Hg2PbS3 (Cc, #9) was studied in DFT-r2SCAN, where its heat of formation equals -0.27 eV atom⁻¹.
Within DFT-r2SCAN, SnPb2SiSb4 (I-4, #82) is found to have a heat of formation of 0.20 eV atom⁻¹.